First-principles data

Task: estimate the r2SCAN+rVV10 result for a single Sb adatom at a close-packed step of Al(100).
Answer: closest Al contact distance at the base of the step 2.80 Å and size of the Hirshfeld local spin moment at the step foot 0.00 μB